Simulation summary

Cl-terminated Si(100)-(2×1) (one Cl per dimer atom), one impact of a neutral 5 eV Cl atom, incident along the surface normal, aim point 0.1 Å from the topmost Si, trajectory 0.75 Å from Cl (1.9 Å above the top) and 0.10 Å from a top Si, T = 0 K | RPBE on r2SCAN geometries (remark: not checked against measurements; one trajectory, not a mean) | permanent energy change from the Cl impact (relaxed slab with the Cl and any ejected species at rest, vs. untouched slab and free projectile) -0.57 eV
HfO2(-111) (monoclinic, fluorinated, 18.3 F/nm²), one impact of a neutral 25 eV Xe atom, perpendicular incidence, path 1.14 Å from F lying 1.0 Å above the top and 1.30 Å from Hf lying 0.5 Å below the top, slab temperature 0 K | r2SCAN+rVV10 on r2SCAN geometries (remark: not checked against measurements; one trajectory, not a mean; too near zero to tell its sign) | reaction energy for initial slab + free projectile → relaxed slab + outgoing species at rest 0.03 eV